Simulation summary

compound  case  theory  remark  largest barrier from a minimum on the path itself [eV]
clean c-TaN(100), distorted  reaction MoOCl4 → MoOCl3* + Cl*, 1.54 nm² surface unit cell  r2SCAN+rVV10  this method missed its lab check on barriers; a structure isn't fully relaxed; its electronic state is in doubt; other bonds change too; the ideal slab's distortion is peculiar to this cell  0.54